With HSE06, we obtain for interstitial F (F(i)) in quartz (silica) (P3_221, trigonal) (charge 0, spin 1/2, about C1 symmetry, nucleus: Si with 1 F at 1.62 Å and 4 O at 1.62 to 2.04 Å, 2.04 Å from the atom with the most spin) a net spin on the atom (in its Voronoi cell) of -0.009 electrons, a net s spin on the atom (in its PAW sphere) of -0.001 electrons, a net p spin on the atom (in its PAW sphere) of -0.004 electrons and a net d spin on the atom (in its PAW sphere) of -0.003 electrons.

Calculations on the vacancy–In complex (V(Si)–In(Si)) in silicon-I (charge -2, spin 1/2, about C2h symmetry, nucleus: Si with 3 Si at 2.34 to 2.39 Å and 1 In at 2.83 Å, with the most spin, mean of 4 alike) with DD-PBE0 on HSE06 geometries yield a net spin on the atom (in its Voronoi cell) of 0.139 electrons.

With PBEsol on HSE06 geometries, we obtain for interstitial Mo (Mo(i)) in monoclinic hafnia (P2_1/c, monoclinic) (charge +1, spin 1/2, about C1 symmetry, nucleus: Mo with 6 O at 2.10 to 2.23 Å and 3 Hf at 2.58 to 2.70 Å, part of the defect and with the most spin) a net spin on the atom (in its Voronoi cell) of 0.722 electrons.

Calculations on the P–O complex (P(Si)–O(N)) in beta-silicon nitride (charge +1, spin 1/2, on the N site with 3 Si at a mean 1.73 Å, about Cs symmetry, nucleus: Si with 4 N at 1.70 to 1.78 Å, 2.89 Å from the atom with the most spin, mean of 2 alike) with r2SCAN on HSE06 geometries (remark: this charge is never the stable one) yield a net spin on the atom (in its Voronoi cell) of 0.002 electrons.